{"formula": "rhombohedral NaHCl2", "sg": "R-3m, no. 166", "xc": "DFT (PBE)", "cell volume per atom [Å3/atom]": 24.1}